Computed values

Within r2SCAN, Co9Ga8Sb2 in I4/mmm is found to have a formation energy of -0.12 eV/atom.
an AgCd4Al(BF4)4F10(0 0 1) slab in P-1, #2 was studied in r2SCAN+rVV10, where its semilocal ionisation energy equals 10.29 eV and its semilocal electron affinity equals 8.33 eV.
Within r2SCAN, the Ni-Pd-Al compound NiPdAl2 in P4/mmm, #123 is found to have a bulk modulus of 174 GPa.
K2CaAu3As3 (potassium calcium gold arsenide) in P63/mmc, #194 was studied in r2SCAN, where its bulk modulus equals 46 GPa.